## Nb2GeO6 in Cc
HSEsol results
bulk modulus: 116 GPa

## Sb4SeSTe4 in Pm
rev-vdW-DF2 results
bulk modulus: 29 GPa

## Li4Si2SeS5 in Cm
PET-OMAD-S (machine-learned potential) results
bulk modulus: 36 GPa

## RuSn2 in I4/mcm
SevenNet-l3i5 (machine-learned potential) results
bulk modulus: 103 GPa

## Sc3Zn2Ga in P4/mmm
DFT (PBEsol) results
bulk modulus: 85 GPa

## InGa5P6 in Pmm2
GFN1-xTB (tight binding) results
bulk modulus: 72 GPa

## W4Mo2C3 in Cm
MACE-MPA-0 (machine-learned potential) results
bulk modulus: 360 GPa

## In5Al2NP6 in Cm
GFN1-xTB (tight binding) results
bulk modulus: 70 GPa

## Al2InGaN4 in I-4
r2SCAN meta-GGA results
bulk modulus: 188 GPa

## HgSe in Cmc21
vdW-DF2 results
bulk modulus: 33 GPa
measured: HgSe (F-43m): bulk modulus 53.8 GPa

## Y6Ru5Ag in Immm
PET-MAD-S 1.6 (machine-learned potential) results
bulk modulus: 105 GPa

## Ag2InSe2S in Cc
DFT (PBEsol) results
bulk modulus: 59 GPa

## CoNiCu6Al4 in C2/m
EAM (force field) results
bulk modulus: 83 GPa

## La2PdPtGa4Al8 in I4/mmm
HSE06 hybrid DFT results
bulk modulus: 97 GPa

## V2RhC in R3m
MACE-MPA-0 (machine-learned potential) results
bulk modulus: 203 GPa

## Ag4In in I4/m
DFT (PBEsol) results
bulk modulus: 107 GPa

## TaMoS4 in Pmma
rVV10 results
bulk modulus: 55 GPa

## Ga2S2Te in I41md
PET-MAD-S 1.6 (machine-learned potential) results
bulk modulus: 32 GPa

## ordered Mg0.75Hg0.25Te in P-43m
HSE06 hybrid DFT results
bulk modulus: 38 GPa

## Ba6Pt2Au in P-31m
PET-MAD-S 1.6 (machine-learned potential) results
bulk modulus: 19 GPa

## Pd2AgZn in P4/mmm
MACE-MPA-0 (machine-learned potential) results
bulk modulus: 120 GPa

## Ca3PBr3 in Pm-3m
r2SCAN meta-GGA results
bulk modulus: 40 GPa

## β-magnesium silicide
PET-OMat-S (machine-learned potential) results
bulk modulus: 61 GPa
measured: bulk modulus 55 GPa (Voigt average from measured stiffnesses)

## La4NP2Sb in Cmcm
MACE-MPA-0 (machine-learned potential) results
bulk modulus: 59 GPa

## Zr6C5O in C2/m
MACE-MPA-0 (machine-learned potential) results
bulk modulus: 251 GPa

## RhPt2Ni2Al5 in P4/mmm
DFT (PBEsol) results
bulk modulus: 191 GPa

## Sr2Pd3Au3Ga2 in C2/m
MACE-MPA-0 (machine-learned potential) results
bulk modulus: 68 GPa

## AlInGa6As2Sb6 in Cm
PET-MAD-S 1.6 (machine-learned potential) results
bulk modulus: 51 GPa

## IrCo3Ni in Cm
r2SCAN meta-GGA results
bulk modulus: 235 GPa

## Mn2V2Cr3Ru in Pmmm
r2SCAN meta-GGA results
remark: doubtful
bulk modulus: 145 GPa

## Ba2Pt2Ga2SnPbGe2 in C2
r2SCAN meta-GGA results
bulk modulus: 69 GPa

## V3WAl2C2 in P3m1
PET-OMAD-S (machine-learned potential) results
bulk modulus: 177 GPa